DFT results

At the r2SCAN level, C_Si near the 4H-SiC(11-20)/SiO2 interface (in 4H-SiC at 0.9 Å from interface 1, a (3C, 1O)-coordinated site) (remark: one site in one model; one charge is only metastable; the same calculation in HSE06 missed its lab check) shows a transition level above valence band of 4H-SiC (+1/0) of -0.50 eV and a transition level above valence band of 4H-SiC (-1/-2) of 3.04 eV.